Q: What does r2SCAN+rVV10 give for an isolated slab with 6 metal-atom layers built from bulk ferroelectric Pca21 ZrO2 in the (011) orientation (polar axis: c, cell area: 38 Å², adsorbed H2O: 3 per face, H⁺ moved from positive to negative face: 1) (remark: not checked against measurements)?
A: The tensile surface stress along the 5.27 Å in-plane lattice vector (compression negative) is -0.27 N/m, the surface stress σ_s perpendicular to the 5.27 Å cell vector (negative if compressive) is 1.17 N/m and the absolute off-diagonal component of the surface stress tensor, with one axis along the 5.27 Å cell edge is 0.12 N/m.